Computed values

Task: estimate the DFT-r2SCAN result for tetragonal Ti$_{2}$Mn$_{2}$Co$_{2}$GaAl in P$\bar{4}$m2, No. 115 (remark: doubtful).
Answer: elastic stiffness c13 110.7 GPa, elastic stiffness c33 156.8 GPa, elastic stiffness c44 100.2 GPa, largest local spin magnetic moment μ$_{spin}$ 3.596 Bohr magnetons, m$_{L}$ (most magnetic element) 0.022 Bohr magnetons and Poisson's ratio ν$_{H}$ in the Hill approximation 0.304

Task: estimate the DFT-PBEsol result for Fe4Ir2GaSn in P-4m2 (on the lattice of Fe4Ir2GaGe).
Answer: elastic stiffness c13 263.8 GPa, elastic stiffness c33 334.0 GPa, elastic stiffness c44 140.0 GPa, largest local spin magnetic moment μ$_{spin}$ 2.838 Bohr magnetons, Poisson's ratio ν$_{H}$ in the Hill approximation 0.372 and longitudinal wave speed c$_{L}$ in a polycrystal 5.440 km s⁻¹

Q: What does DFT-r2SCAN give for trigonal PbBiPO$_{6}$ in P312, No. 149?
A: The elastic stiffness c13 is 62.21 GPa, the elastic stiffness c33 is 120.4 GPa, the elastic stiffness c44 is 40.02 GPa, the Poisson's ratio ν$_{H}$ in the Hill approximation is 0.330, the longitudinal wave speed c$_{L}$ in a polycrystal is 4.823 km s⁻¹ and the v$_{t}$ (polycrystal) is 2.429 km s⁻¹.

Q: What does DFT-PBEsol give for tetragonal Li$_{2}$CaGeSe$_{4}$ in I$\bar{4}$2m, No. 121?
A: The elastic stiffness c13 is 28.55 GPa, the elastic stiffness c33 is 50.96 GPa, the elastic stiffness c44 is 17.92 GPa, the Poisson's ratio ν$_{H}$ in the Hill approximation is 0.305, the longitudinal wave speed c$_{L}$ in a polycrystal is 3.824 km s⁻¹ and the v$_{t}$ (polycrystal) is 2.025 km s⁻¹.

Q: What does DFT (LDA) give for CdZn3S3Te in R3m?
A: The elastic stiffness c13 is 42.24 GPa, the elastic stiffness c33 is 111.5 GPa, the elastic stiffness c44 is 22.06 GPa, the Poisson's ratio ν$_{H}$ in the Hill approximation is 0.332, the longitudinal wave speed c$_{L}$ in a polycrystal is 4.523 km s⁻¹ and the v$_{t}$ (polycrystal) is 2.269 km s⁻¹.

Q: What does DFT-PBEsol give for tetragonal ZnSc$_{2}$GeN$_{4}$ in I$\bar{4}$2m, No. 121?
A: The elastic stiffness c13 is 131.1 GPa, the elastic stiffness c33 is 204.3 GPa, the elastic stiffness c44 is 57.11 GPa, the Poisson's ratio ν$_{H}$ in the Hill approximation is 0.358, the longitudinal wave speed c$_{L}$ in a polycrystal is 6.903 km s⁻¹ and the v$_{t}$ (polycrystal) is 3.247 km s⁻¹.

Task: estimate the DFT-PBEsol result for rhombohedral NaLaTl$_{2}$I$_{6}$ in R3, No. 146.
Answer: elastic stiffness c13 11.41 GPa, elastic stiffness c33 14.38 GPa, elastic stiffness c44 4.59 GPa, Poisson's ratio ν$_{H}$ in the Hill approximation 0.390, longitudinal wave speed c$_{L}$ in a polycrystal 1.900 km s⁻¹ and v$_{t}$ (polycrystal) 0.807 km s⁻¹

Task: estimate the DFT-PBEsol result for MgAu2CoC in P4/mmm.
Answer: elastic stiffness c13 107.3 GPa, elastic stiffness c33 234.0 GPa, elastic stiffness c44 27.42 GPa, largest local spin magnetic moment μ$_{spin}$ 0.780 Bohr magnetons, Poisson's ratio ν$_{H}$ in the Hill approximation 0.400 and longitudinal wave speed c$_{L}$ in a polycrystal 4.091 km s⁻¹

Q: What does DFT-PBEsol give for tetragonal CrIr$_{2}$Ni$_{9}$ in P4/mmm, No. 123 (keeping the CrFe$_{2}$Ni$_{9}$ lattice)?
A: The elastic stiffness c13 is 256.4 GPa, the elastic stiffness c33 is 421.3 GPa, the elastic stiffness c44 is 181.6 GPa, the largest local spin magnetic moment μ$_{spin}$ is 1.671 Bohr magnetons, the Poisson's ratio ν$_{H}$ in the Hill approximation is 0.314 and the longitudinal wave speed c$_{L}$ in a polycrystal is 6.277 km s⁻¹.

Task: estimate the DFT-PBEsol result for tetragonal Pt$_{2}$Ni$_{3}$ in I4/mmm, No. 139.
Answer: elastic stiffness c13 201.9 GPa, elastic stiffness c33 293.2 GPa, elastic stiffness c44 143.1 GPa, largest local spin magnetic moment μ$_{spin}$ 0.705 Bohr magnetons, Poisson's ratio ν$_{H}$ in the Hill approximation 0.315 and longitudinal wave speed c$_{L}$ in a polycrystal 5.042 km s⁻¹

Q: What does DFT-HSE06 give for rhombohedral BiCuO$_{2}$ in R$\bar{3}$m, No. 166?
A: The elastic stiffness c13 is 92.14 GPa, the elastic stiffness c33 is 209.8 GPa, the elastic stiffness c44 is 11.55 GPa, the Poisson's ratio ν$_{H}$ in the Hill approximation is 0.396, the longitudinal wave speed c$_{L}$ in a polycrystal is 4.395 km s⁻¹ and the v$_{t}$ (polycrystal) is 1.824 km s⁻¹.

Q: What does DFT-r2SCAN give for tetragonal Cr$_{3}$Pt$_{5}$ in P4/mmm, No. 123 (keeping the V$_{3}$Pt$_{5}$ lattice)?
A: The elastic stiffness c13 is 159.9 GPa, the elastic stiffness c33 is 323.8 GPa, the elastic stiffness c44 is 90.48 GPa, the largest local spin magnetic moment μ$_{spin}$ is 2.955 Bohr magnetons, the Poisson's ratio ν$_{H}$ in the Hill approximation is 0.315 and the longitudinal wave speed c$_{L}$ in a polycrystal is 4.657 km s⁻¹.

Q: What does DFT-r2SCAN give for tetragonal Sr$_{4}$MgS$_{5}$ in I4/mmm, No. 139?
A: The elastic stiffness c13 is 21.96 GPa, the elastic stiffness c33 is 123.0 GPa, the elastic stiffness c44 is 29.11 GPa, the Poisson's ratio ν$_{H}$ in the Hill approximation is 0.228, the longitudinal wave speed c$_{L}$ in a polycrystal is 5.461 km s⁻¹ and the v$_{t}$ (polycrystal) is 3.241 km s⁻¹.

Task: estimate the DFT-PBEsol result for hexagonal SrAuAs in P$\bar{6}$m2, No. 187.
Answer: elastic stiffness c13 26.27 GPa, elastic stiffness c33 84.67 GPa, elastic stiffness c44 24.81 GPa, Poisson's ratio ν$_{H}$ in the Hill approximation 0.288, longitudinal wave speed c$_{L}$ in a polycrystal 3.608 km s⁻¹ and v$_{t}$ (polycrystal) 1.969 km s⁻¹

Q: What does DFT-PBEsol give for tetragonal PbHgS$_{2}$ in P4/mmm, No. 123?
A: The elastic stiffness c13 is 39.12 GPa, the elastic stiffness c33 is 127.4 GPa, the elastic stiffness c44 is 17.40 GPa, the Poisson's ratio ν$_{H}$ in the Hill approximation is 0.331, the longitudinal wave speed c$_{L}$ in a polycrystal is 3.433 km s⁻¹ and the v$_{t}$ (polycrystal) is 1.724 km s⁻¹.

Task: estimate the DFT-HSE06 result for NbCu2 in I4/mmm (on the lattice of MoCu2).
Answer: elastic stiffness c13 157.6 GPa, elastic stiffness c33 257.7 GPa, elastic stiffness c44 110.9 GPa, Poisson's ratio ν$_{H}$ in the Hill approximation 0.395, longitudinal wave speed c$_{L}$ in a polycrystal 5.296 km s⁻¹ and v$_{t}$ (polycrystal) 2.209 km s⁻¹